First-principles data

When AlNb$_3$C$_2$ (P6$_3$/mmc, no. 194) is calculated with phonons alone in r2SCAN, at 300 K, the mean free path of electrons at 300 K is 6.6 nm and the phonon-limited resistivity at 300 K is 58.53 μΩ cm.